Calculations on the Pm-3m KMgF3(100)/Fd-3m Ge(110) heterointerface, fit 3 with r2SCAN+rVV10 with HSE06 band edges yield a VBO (KMgF3 relative to Ge) of -4.91 eV and a CBO (KMgF3 relative to Ge) of 4.22 eV. Calculations on Pm-3m ErMg(111) on P42/mnm TiO2(101), fit 2 with r2SCAN+rVV10 (remark: this method failed a lab check: work of separation) yield a work of separation per unit area of 2.67 J m-2. With HSE06+SOC, we obtain for the junction between MgSe0.5S0.5 and In0.125Ga0.875As0.75P0.25 on Ge(110) (remark: this method failed a lab check: barrier for electrons) a CBO (In0.125Ga0.875As0.75P0.25 relative to MgSe0.5S0.5) of -0.485 eV. Calculations on MgGa2GeO6 (#14) with r²SCAN yield an average volume per atom of 10.7 Å³/atom. With r2SCAN+rVV10 with HSE06 band edges, we obtain for the F-43m ZnTe(100)/Fm-3m KCl(100) heterointerface, fit 2 a VBO (ZnTe relative to KCl) of 3.34 eV and a CBO (ZnTe relative to KCl) of -1.22 eV. With r2SCAN+rVV10 with HSE06 band edges, we obtain for a Pnma Pt3Ge2(101) contact to Pnnm FeAs2(010) (remark: this method failed a lab check: a barrier's change between two metals on one substrate) an electron injection barrier of 0.385 eV and a hole injection barrier of 0.939 eV. Calculations on P3121 Se(10-10) deposited on Fd-3m Si(111) with r2SCAN+rVV10 yield a closest atomic contact across the interface of 2.27 Å. With r2SCAN+rVV10 with HSE06 band edges, we obtain for the F-43m InP(110)/F-43m GaAs(110) heterointerface a VBO (InP relative to GaAs) of -0.382 eV and a CBO (InP relative to GaAs) of -0.306 eV. Experiment gives the interface of InP with GaAs a conduction band offset of 0.43 eV (in size). Calculations on Fm-3m AgBr(110) deposited on F-43m BAs(110) with r2SCAN+rVV10 yield a work of separation per unit area of 0.914 J m-2, a closest atomic contact across the interface of 2.07 Å and a dipole potential step across the interface of -0.0673 eV. Calculations on Pnma Ni3B(010) deposited on R-3m Ba3Nb2O8(0001) with r2SCAN+rVV10 yield a closest atomic contact across the interface of 1.95 Å and a dipole potential step across the interface of 3.41 eV. Calculations on the Pa-3 RuTe2(110)/P-3m1 HfSe2(0001) heterointerface, fit 2 with r2SCAN+rVV10 with HSE06 band edges yield a VBO (RuTe2 relative to HfSe2) of -0.0484 eV and a CBO (RuTe2 relative to HfSe2) of -0.346 eV. Calculations on a P4/mmm FeNi(101) contact to Fm-3m Mg2Sn(111) with r2SCAN+rVV10 with HSE06 band edges (remark: this method failed a lab check: a barrier's change between two metals on one substrate) yield an electron injection barrier of -0.00200 eV and a hole injection barrier of 0.0431 eV.